According to B2GP-PLYP-D3(BJ)//ωB97X-D3(BJ), gaseous Fe(acac)3⁺ (triplet, cation of: tris(acetylacetonato)iron) (remark: a ground state's spin is unsure) has an electronic energy of the septet relative to the triplet of 0.15 eV.